Task: estimate the HSE result for Sr on Hf's site next to interstitial H in monoclinic HfO2 (space group P21/c) (net spin 1 μB at charge +2 and 0 μB at charge +1, in a metastable form at charge +1) (remark: the host also self-traps holes; from an extrapolated curve; such barriers missed their lab check, and real ones can be far lower).
Answer: classical capture barrier from the configuration-coordinate curves (hole capture at charge +1) 0.14 eV and Marcus capture barrier (hole capture at charge +1) 0.16 eV

Q: What does HSE give for O incorporated on the N sublattice (ON) in β-Si3N4 (space group #176) (3-fold Si-coordinated N site, mean distance 1.73 Å, total magnetic moment 0 μB for q = +1 and 1 μB for q = 0) (remark: one charge is never the lowest (negative U); one vibration describes it poorly; such barriers missed their lab check, and real ones can be far lower)?
A: The classical capture barrier from the configuration-coordinate curves (hole capture at charge 0) is 0.72 eV.

Task: estimate the r²SCAN result for interstitial W in diamond cubic Si (space group Fd-3m) (net spin 1 μB at charge +1 and 0 μB at charge 0) (remark: the carrier changes its orbital on the way; from an extrapolated curve; such barriers missed their lab check, and real ones can be far lower).
Answer: classical capture barrier from the configuration-coordinate curves (hole capture at charge 0) 0.01 eV

Task: estimate the HSE result for Pd incorporated on the Si sublattice (PdSi) in 4H-SiC (hexagonal Si site, spin moment 1 μB in charge state +1 and 2 μB in charge state 0) (remark: from an extrapolated curve; such barriers missed their lab check, and real ones can be far lower).
Answer: classical capture barrier from the configuration-coordinate curves (hole capture at charge 0) 0.45 eV

Task: estimate the HSE result for a substitutional Ir impurity (IrGe) in Ge (M_tot = 0 μ_B at q = +1, M_tot = 1 μ_B at q = 0) (remark: the carrier changes its orbital on the way; such barriers missed their lab check, and real ones can be far lower).
Answer: classical capture barrier from the configuration-coordinate curves (hole capture at charge 0) 0.14 eV and Marcus capture barrier (hole capture at charge 0) 0.16 eV

Task: estimate the DD-r2SCAN result for a defect pair of a vacant O site and Sn incorporated on the Ga sublattice (VO–SnGa) in ZnGaInO4 (space group #10) (cations ordered, O site, first shell of 1 Ga + 3 In with mean distance 2.15 Å, m_tot = 0 μB at q = +3 and 1 μB at q = +2, metastable (not lowest-energy) state at q = +2) (remark: one charge is never the lowest (negative U); the pair isn't bound at some charges; one vibration describes it poorly; such barriers missed their lab check, and real ones can be far lower).
Answer: classical capture barrier from the configuration-coordinate curves (hole capture at charge +2) 0.08 eV

Q: What does DD-r2SCAN give for Ge incorporated on the N sublattice (GeN) in GaN (total spin moment of 3 μB in the +2 charge state and 2 μB in the +1 charge state, with a metastable structure in the +1 charge state) (remark: the carrier changes its orbital on the way; from an extrapolated curve; such barriers missed their lab check, and real ones can be far lower)?
A: The classical capture barrier from the configuration-coordinate curves (electron capture at charge +2) is 1.61 eV.

Q: What does r²SCAN give for technetium substituting for gallium in beta-Ga$_{2}$O$_{3}$ (on the Ga site with 6 O neighbours at a mean 2.00 Å, net spin 1 μB at charge +3 and 2 μB at charge +2, in a metastable form at charge +3) (remark: one charge would lose its carrier to a band; from an extrapolated curve; such barriers missed their lab check, and real ones can be far lower)?
A: The classical capture barrier from the configuration-coordinate curves (electron capture at charge +3) is 2.05 eV and the Marcus capture barrier (electron capture at charge +3) is 2.26 eV.

Q: What does DD-r2SCAN give for a vacant Zr site (VZr) in monoclinic ZrO2 (space group #14) (total spin moment of 0 μB in the -2 charge state and 1 μB in the -3 charge state, with a metastable structure in the -3 charge state) (remark: one charge is never the lowest (negative U); one vibration describes it poorly; from an extrapolated curve; such barriers missed their lab check, and real ones can be far lower)?
A: The classical capture barrier from the configuration-coordinate curves (electron capture at charge -2) is 0.11 eV and the Marcus capture barrier (electron capture at charge -2) is 0.01 eV.

Q: What does DD-r2SCAN give for Co incorporated on the Hf sublattice (CoHf) in ordered Hf0.5Zr0.5O2 (space group #7) (total spin moment of 4 μB in the +1 charge state and 5 μB in the 0 charge state, with a metastable structure in the +1 charge state) (remark: the same atoms are lower as another defect; may be a broken-symmetry spin state; the host also self-traps holes; from an extrapolated curve; such barriers missed their lab check, and real ones can be far lower)?
A: The classical capture barrier from the configuration-coordinate curves (hole capture at charge 0) is 0.02 eV and the Marcus capture barrier (hole capture at charge 0) is 0.03 eV.